First-principles data

SevenNet-l3i5 (machine-learned potential) run on Na4ZnTe2Cl2 in I4/mmm finished: volume per atom = 27.7 Å^3/atom
DFT (r2SCAN) run on MnSe in R-3m finished: calculated band gap Eg = 1.25 eV; vs experiment: MnSe (NaCl type, Fm-3m): band gap = 2.5 eV